DFT results

crystal	symmetry	system	functional	remark	result	measured
Nb	Fm-3m	-	GFN1-xTB (tight binding)	doubtful: the cell is unstable against strain in DFT	c11 24.50 GPa; c12 119.8 GPa; c44 -40.76 GPa	-
In6IrSi2O8	Fm-3m	biaxial ε∥ = -2.4%, (001) plane	PBE	-	volume 15 Å3/atom	-
ZnAu3Mg2	R-3m	-	PBEsol	-	N(E) within ~0.2 eV of EF 0.355 states/eV per atom	-
B4 magnesium oxide	-	-	GW (G0W0@PBEsol)	-	computed direct band gap 5.693 eV	MgO (Fm-3m): band gap = 7.7 eV (direct, optical)
CoAl2	I4/mmm	-	MACE-MPA-0 (machine-learned potential)	-	arithmetic mean of the Voigt and Reuss shear moduli 60.85 GPa; Young's modulus (Voigt–Reuss–Hill average) 161.5 GPa; Poisson's ratio from the Hill-averaged bulk and shear moduli 0.327	-
AlInO3	R3m	biaxial ε∥ = -2%, (11-20) plane	r2SCAN+rVV10	doubtful	harmonic average of the effective mass of holes over crystal directions 1.591 mₑ	-
manganese(II) chloride	C2/m	biaxial ε∥ = -2.4%, (001) plane	rVV10	-	volume 22 Å3/atom	-
Ga4N3Sb	P3m1	under 2 GPa	LDA	-	N(E) within ~0.2 eV of EF 0.156 states/eV per atom	-